First-principles data

Compound, Space group, System, Theory, Remark, Result
Mo, Im-3m, "vacancy-trapped iodine, I next to 14 Mo, including the vacancy's formation, I taken from HI with release of H2", r2SCAN meta-GGA, not checked against measurements, solution energy without ZPE correction 3.65 eV; E_sol (with ZPE) 3.67 eV
H2O on Ir(111) with 7.8 preadsorbed CO per nm², -, 1.03 nm² cell, rev-vdW-DF2, this method missed its lab check on clean surfaces, E_ads (negative if bound) -0.29 eV
Mn solute at the (21-31) twin boundary in hexagonal close-packed Ru, -, one solute atom per 0.93 nm², r2SCAN meta-GGA, only its sign was checked against measurements; the host has moments that may be an artifact, "change in ideal work of separation per segregant atom, Rice-Wang thermodynamic model, segregant at its most favourable site on either fracture surface (negative if embrittling) -0.86 eV; change in work of separation per unit area (solute at its most stable site on either fracture surface) -0.15 J/m²"
"Si(100)-(2×1), with one H on each dimer atom", -, "C atom (in C5H5; bonded to H and 2 C, and to Si of the surface) of the adsorbed product of the step Si-H* + CoCp2 → Si-C5H5* + CoH(C5H5), coverage 0.85 per nm²", r2SCAN on r2SCAN+rVV10 geometries, the product may have lower forms, "ground-state Bader charge of C -0.68 e; Q_Bader of C (final state, incl. core-hole charge) -1.43 e; number of electrons gained by the adsorbate on core-hole formation from Bader analysis, which overestimates the charge transfer 0.29"
wurtzite ZnO, -, "S-vacancy pair (S_O–V_O), charge 0, Cs symmetry, local vibrational mode: the 2nd highest of 3, in a phonon gap", r2SCAN meta-GGA, "its lab check passed, but had no case like this", harmonic frequency shift Δω for ³⁴S relative to ³²S at the defect's sulfur site -7.3 1/cm
SiHI(ads) → SiI(ads) + H(ads) on tetragonal MoSi2(110) (Mo/Si termination), -, -, RPBE//rev-vdW-DF2, "only an estimate, as no saddle converged; further bonds break past the saddle", reaction barrier measured from the adsorbed reactant 0.06 eV
alpha-Al2O3, R-3c, "C on Al's site next to Zn on Al's site, charge -1, spin 1/2, about C1 symmetry, nucleus: Al with 6 O at 1.75 to 2.12 Å, 3.09 Å from the atom with the most spin", PBEsol on HSE06 geometries, -, site spin magnetisation (Voronoi-cell integration) 0.009 electrons
β-Si3N4, -, "C-C pair (C_Si–C_Si), net spin 0 μB at charge 0 and 1 μB at charge -1, in a metastable form at charge 0", r2SCAN meta-GGA, one charge is never the lowest (negative U); the pair isn't bound at some charges, mass-weighted atomic displacement between the relaxed 0 and -1 charge states 0.94 amu^½ Å; maximum atomic displacement between charge states 0 and -1 0.12 angstrom